Simulation summary

Boltzmann equation in PET-OMAD, on a structure that the potential relaxed and DFT didn't gives GaInAg2Se4 (I-4, no. 82) (temperature: 300) a κC/(κP + κC) at 300 K (phonon BTE, ML potential) of 11.36 %, a fraction of the scattering of heat-carrying phonons arising from four-phonon (4ph) processes at 300 K in a Boltzmann transport calculation with a machine learning interatomic potential (MLIP) of 34.6 %, a Λ at κ_cum/κL = 0.5 (MLP-based phonon BTE, 300 K) of 33.4 nm, an a-axis lattice thermal conductivity at 300 K (BTE, machine-learned potential) of 0.98 W/m-K, a bb component of the lattice thermal conductivity tensor at 300 K (BTE with MLIP force constants) of 0.98 W/m-K and a MLIP-based BTE lattice thermal conductivity along c at 300 K of 0.87 W/m-K.
DFT (r2SCAN) predicts that the (102) face of InAg2BSe4 (I-4, no. 82) has a surface formation energy of 0.3 J/m^2.
r2SCAN+rVV10 gives Sn2MgHo2 (P4/mbm, no. 127) a mean atomic volume of 26 Å³ per atom.
DFT (r2SCAN) predicts that Sn3Au3K (Pmmn, no. 59) has a photon-energy span of the hyperbolic band of 0.00 eV, a C*ab of 1.7, a L* colour parameter of 84, a CIE a* of 2, a yellowness (b*) of 0.0 and a lowest plasma energy Ep over electric-field directions of 3.71 eV.
DFT (r2SCAN) gives monoclinic Cu2SiS3 a mean atomic volume of 17 Å³ per atom.
r2SCAN+rVV10 gives Zn2TeS (Cm, no. 8) a r2SCAN phonon thermal conductivity in the a direction at 300 K from Boltzmann transport theory of 10.22 W/m-K, a lattice thermal conductivity along the b axis at 300 K (BTE, r2SCAN) of 12.46 W/m-K, a lattice contribution to the c-axis thermal conductivity at 300 K from Boltzmann transport theory at the r2SCAN level of 10.62 W/m-K, a phonon mean free path at 50% cumulative lattice thermal conductivity at 300 K (BTE, r2SCAN) of 154.6 nm, an average LTC at 300 K excluding isotope scattering, from r2SCAN Boltzmann transport calculations of 11.60 W/m-K and a four-phonon scattering rate of heat-carrying phonons normalized to their total rate at 300 K (Boltzmann equation, r2SCAN functional) of 16.3 %.
r2SCAN+U gives MoY3O6 (R-3, no. 148) an E_f of -3.5 eV/atom.
DFT (r2SCAN) gives the (210) face of SnTi3 (Pm-3n, no. 223) a surface formation energy of 1.7 J/m^2.